We ran a learned potential, harmonic, on a structure that the potential relaxed and DFT didn't on triclinic manganese aluminum tantalum oxide MnAlTaO5 in P-1 and found that its lowest Γ-point optical phonon frequency from a machine-learned potential (negative if imaginary) is 54 cm⁻¹, its maximum phonon frequency at Γ from a machine-learned interatomic potential (no NAC) is 966 cm⁻¹, its minimum phonon frequency over cell-doubling q-points with a machine-learned interatomic potential (negative values denote imaginary frequencies) is 24 cm⁻¹, its MLIP minimum phonon frequency ω_min (negative if imaginary, otherwise 0) is 0 cm⁻¹, its MLIP maximum phonon frequency is 993 cm⁻¹ and its MLIP-predicted mean phonon wavenumber is 392 cm⁻¹.
We ran a learned potential, harmonic, on a structure that the potential relaxed and DFT didn't on Sr4Ga10Ge13 in I-43m (element: Sr) and found that its lowest Γ-point optical phonon frequency from a machine-learned potential (negative if imaginary) is 48 cm⁻¹, its maximum phonon frequency at Γ from a machine-learned interatomic potential (no NAC) is 260 cm⁻¹, its minimum phonon frequency over cell-doubling q-points with a machine-learned interatomic potential (negative values denote imaginary frequencies) is 39 cm⁻¹, its MLIP minimum phonon frequency ω_min (negative if imaginary, otherwise 0) is 0 cm⁻¹, its MLIP maximum phonon frequency is 260 cm⁻¹ and its MLIP-predicted mean phonon wavenumber is 144 cm⁻¹.
When triclinic F1 N1 O4 S1 in P1 is calculated with a learned potential, harmonic, on a structure that the potential relaxed and DFT didn't, the lowest Γ-point optical phonon frequency from a machine-learned potential (negative if imaginary) is 69 cm⁻¹, the maximum phonon frequency at Γ from a machine-learned interatomic potential (no NAC) is 2331 cm⁻¹, the minimum phonon frequency over cell-doubling q-points with a machine-learned interatomic potential (negative values denote imaginary frequencies) is 23 cm⁻¹ and the MLIP maximum phonon frequency is 2340 cm⁻¹.
We ran a learned potential, harmonic, on a structure that the potential relaxed and DFT didn't on tetragonal Al2 O6 Te1 in P42/mnm and found that its lowest Γ-point optical phonon frequency from a machine-learned potential (negative if imaginary) is 157 cm⁻¹, its maximum phonon frequency at Γ from a machine-learned interatomic potential (no NAC) is 863 cm⁻¹, its minimum phonon frequency over cell-doubling q-points with a machine-learned interatomic potential (negative values denote imaginary frequencies) is 100 cm⁻¹, its MLIP minimum phonon frequency ω_min (negative if imaginary, otherwise 0) is 0 cm⁻¹, its MLIP maximum phonon frequency is 927 cm⁻¹ and its MLIP-predicted mean phonon wavenumber is 491 cm⁻¹.
When monoclinic rubidium palladium hydride Rb6PdH2 in C2/m is calculated with a learned potential, harmonic, on a structure that the potential relaxed and DFT didn't, the lowest Γ-point optical phonon frequency from a machine-learned potential (negative if imaginary) is 20 cm⁻¹, the maximum phonon frequency at Γ from a machine-learned interatomic potential (no NAC) is 1658 cm⁻¹, the minimum phonon frequency over cell-doubling q-points with a machine-learned interatomic potential (negative values denote imaginary frequencies) is 7 cm⁻¹ and the MLIP maximum phonon frequency is 1659 cm⁻¹.
When tetragonal LaAg8In3 intermetallic in I41/amd (element: La) is calculated with a learned potential, harmonic, on a structure that the potential relaxed and DFT didn't, the lowest Γ-point optical phonon frequency from a machine-learned potential (negative if imaginary) is 26 cm⁻¹, the maximum phonon frequency at Γ from a machine-learned interatomic potential (no NAC) is 181 cm⁻¹, the minimum phonon frequency over cell-doubling q-points with a machine-learned interatomic potential (negative values denote imaginary frequencies) is -7 cm⁻¹ and the MLIP maximum phonon frequency is 188 cm⁻¹.
We ran a learned potential, harmonic, on a structure that the potential relaxed and DFT didn't on tetragonal nickel aluminum germanide NiAl8Ge in I-4m2 and found that its lowest Γ-point optical phonon frequency from a machine-learned potential (negative if imaginary) is 36 cm⁻¹, its maximum phonon frequency at Γ from a machine-learned interatomic potential (no NAC) is 310 cm⁻¹, its minimum phonon frequency over cell-doubling q-points with a machine-learned interatomic potential (negative values denote imaginary frequencies) is -43 cm⁻¹, its MLIP minimum phonon frequency ω_min (negative if imaginary, otherwise 0) is -44 cm⁻¹ and its MLIP maximum phonon frequency is 344 cm⁻¹.
We ran a learned potential, harmonic, on a structure that the potential relaxed and DFT didn't on triclinic F7 N1 O1 S1 in P1 and found that its lowest Γ-point optical phonon frequency from a machine-learned potential (negative if imaginary) is 31 cm⁻¹, its maximum phonon frequency at Γ from a machine-learned interatomic potential (no NAC) is 1918 cm⁻¹, its minimum phonon frequency over cell-doubling q-points with a machine-learned interatomic potential (negative values denote imaginary frequencies) is 13 cm⁻¹, its MLIP minimum phonon frequency ω_min (negative if imaginary, otherwise 0) is 0 cm⁻¹, its MLIP maximum phonon frequency is 1939 cm⁻¹ and its MLIP-predicted mean phonon wavenumber is 441 cm⁻¹.